bare TiN(100) slab, reaction AlH3(NMe3) → AlH3* + NMe3* (AlH3(NMe3) = trihydrido(trimethylamine)aluminium) at a full inhibitor layer of aniline (bound by aniline → C6H6N* + ½ H2; 4.5 per nm²), 1.78 nm² supercell by rev-vdW-DF2//r2SCAN+rVV10 (remark: not checked against measurements; a higher saddle may lie on the way; from a constrained structure, not a true saddle; its electronic state is in doubt; the inhibitors move aside, over an unknown barrier) → activation barrier (from the adsorbed state) 2.64 eV
a-Al2O3 (7.2 OH/nm²) bearing O-Ru(EtCp)* formed by O-H* + Ru(EtCp)(NC4H4) → O-Ru(EtCp)* + C4H4NH, reaction Ru(EtCp)* + H2 → RuH(EtCp)* + H* (with that H on an atom that held the fragment), 1.11 nm² supercell by rev-vdW-DF2//r2SCAN+rVV10 (remark: not checked against measurements; one patch of a glass that a learned potential made; the precursor's own reaction is doubtful; the reference surface relaxed to a lower form; the slab has a lower form) → activation barrier (from the adsorbed state) 0.96 eV, transition-state energy (relative to the separated reactants) 0.78 eV, reaction energy (from the separated reactants to the adsorbed products) 0.72 eV
a-HfO2 (6.7 OH/nm²), reaction O-H* + Y(MeCp)3 → O-Y(MeCp)2* + MeCpH (Y(MeCp)3 = tris(methylcyclopentadienyl)yttrium), 1.19 nm² supercell by ωB97M-V//r2SCAN+rVV10 (remark: r2SCAN+rVV10 missed its lab check on barriers; a lower path may exist; crowded by its periodic images; one patch of a glass that a learned potential made) → activation barrier (from the adsorbed state) 0.94 eV
SiO2(101) in the α-cristobalite phase functionalized with Si-H groups at 4.9 nm⁻², reaction Si-H* + Hf(NEtMe)4 → Si-Hf(NEtMe)3* + HNEtMe (Hf(NEtMe)4 = tetrakis(ethylmethylamido)hafnium), 1.63 nm² supercell by HSE06-D3(BJ)//r2SCAN+rVV10 (remark: r2SCAN+rVV10 missed its lab check on barriers) → activation barrier (from the adsorbed state) 1.33 eV, transition-state energy (relative to the separated reactants) 0.47 eV
amorphous Si3N4 with 4.3 F and 4.3 NH per nm², reaction F* + Hf(NEtMe)4 → NEtMe* + HfF(NEtMe)3 (Hf(NEtMe)4 = tetrakis(ethylmethylamido)hafnium), 1.16 nm² cell by ωB97M-V//r2SCAN+rVV10 (remark: r2SCAN+rVV10 missed its lab check on barriers; crowded by its periodic images; its edge-sharing tetrahedra may be unusually reactive; one patch of a glass that a learned potential made; the slab has a lower form) → activation barrier (from the adsorbed state) 0.97 eV, transition-state energy (relative to the separated reactants) -0.54 eV
amorphous MoO3 with 4.1 OH per nm² (a model of molybdenum's native oxide), reaction O-H* + MoO2Cl2 → O-MoO2Cl* + HCl at a full inhibitor layer of pyridine (bound by pyridine → C5H4N* + H*; 2.0 per nm²), 1.46 nm² cell by optB88-vdW//r2SCAN+rVV10 (remark: not checked against measurements; a structure isn't fully relaxed; from a constrained structure, not a true saddle; its electronic state is in doubt; one patch of a glass that a learned potential made) → activation barrier (from the adsorbed state) 0.74 eV